Simulation summary

Q: What does r²SCAN give for HfTl2Te3O12 in R-3m, no. 166?
A: The in-plane electron effective mass m*_ab is 0.55 m_0 and the conduction-band effective mass along c is 0.48 m_0.

Task: estimate the r2SCAN+U result for Mn4MgO8 in Pm, no. 6.
Answer: effective electron mass in the b direction 1.5 m_0 and m_n* at 2° to the bc-plane normal 13 m_0

Q: What does r²SCAN give for Ruddlesden–Popper Ti2Nd2O5S2?
A: The in-plane electron effective mass m*_ab is 0.62 m_0.

Task: estimate the r²SCAN result for Ga4B6O15 in R3, no. 146.
Answer: in-plane electron effective mass m*_ab 0.53 m_0 and conduction-band effective mass along c 0.55 m_0